First-principles data

crystal & symmetry & theory & a-axis lattice constant [Å] & cell parameter along the c axis [Å] \\
\hline
RuCoNi₂ & #187 & DFT (PBEsol) & 2.547 & 8.074 \\